Calculated properties

Task: estimate the r2SCAN+rVV10 with HSE06 band edges result for a NaCl-type KH(100)/rhombohedral InGaZnO4(11-20) heterostructure.
Answer: valence offset (film less substrate) 0.271 eV and conduction offset (film less substrate) 1.79 eV

Q: What does r2SCAN+rVV10 with HSE06 band edges give for a TiO2(110) [P4_2/mnm]/hexagonal WSe2(0001) heterostructure?
A: The valence offset (film less substrate) is -2.55 eV and the conduction offset (film less substrate) is -0.595 eV.

Task: estimate the r2SCAN+rVV10 result for tetragonal Ti5Si4(001) on top of cubic BAs(100) (remark: this method failed a lab check: work of separation).
Answer: work of separation 3.49 J/m²

Task: estimate the HSE06 + SOC result for the junction between ZnTe and MgS on Zn0.5625Cd0.4375Se(001).
Answer: electron barrier from the first layer into the second -0.245 eV, hole barrier from the first layer into the second 2.53 eV, calculated first layer's gap 2.02 eV and calculated second layer's gap 4.31 eV

Q: What does r²SCAN give for Pa2HfSiN2 (space group Pmmn, no. 59)?
A: The volume is 15.7 Å³/atom.

Q: What does r2SCAN+rVV10 give for P4/nmm PrOI(001) on Pnma CsPbBr3(010)?
A: The work of separation is 0.236 J/m², the shortest distance across is 3.49 Å and the interface dipole is -0.432 eV.

Task: estimate the r2SCAN+rVV10 with HSE06 band edges result for a cubic CdS(110)/monoclinic As2S3(010) heterostructure, lattice match 2.
Answer: valence offset (film less substrate) -0.205 eV and conduction offset (film less substrate) -0.799 eV

Task: estimate the r2SCAN+rVV10 result for Fm-3m BaF2(110) on P2/c InTaO4(110).
Answer: work of separation 0.628 J/m², shortest distance across 2.05 Å and interface dipole -1.58 eV

Task: estimate the r²SCAN result for Zr8Te (space group P-6m2, no. 187).
Answer: energy of formation -0.11 eV/atom

Q: What does r2SCAN+rVV10 give for cubic SrCl2(111) on top of rhombohedral MoS2(0001)?
A: The work of separation is 0.198 J/m², the shortest distance across is 3.30 Å and the interface dipole is -0.00970 eV.

Task: estimate the r2SCAN+rVV10 result for antifluorite Rh2P(100) on top of cubic CaO(100) (remark: this method failed a lab check: work of separation).
Answer: work of separation 1.30 J/m²

Task: estimate the r2SCAN+rVV10 result for P-3m1 SnS2(0001) on 6H SiC(0001)B.
Answer: work of separation 1.00 J/m², shortest distance across 1.84 Å and interface dipole 1.06 eV